Computed values

bare Cu(100), F atom (in F3S, which has no bond to the surface; bonded to S; one of 3 alike) of reacted SF6 (split into F3S (with no bond to the surface) and 3 × F (on Cu)), coverage 0.99 per nm² by r2SCAN+rVV10 (remark: other products may be lower) -> r(F-S) 1.57 Å, Δz above the uppermost heavy atom of the adsorbate-free surface 3.7 Å